Calculated properties

RPBE ΔSCF on r²SCAN+rVV10 geometries gives a surface Cu atom (bonded to 9 Cu, and to Ga of the adsorbate; level with the adsorbate-free surface's top heavy atom; one of 3 alike) beside intact adsorbed GaEt3 on bare Cu(111) (coverage 1.14 per nm²) (remark: its lab check passed, but had no case like this) a Cu 2p3/2 core-electron binding energy (CEBE) from EF on a scale anchored to one measured line of 932.64 eV and a ΔBE(Cu 2p3/2) vs. the substrate peak of -0.17 eV.